Simulation summary

TiSe2, freestanding sheet; GGA-PBE; calculated band-gap energy 0.59 eV
Ga2AlInO6 (space group Cm); SevenNet-l3i5 (machine-learned potential); bulk modulus K 146 GPa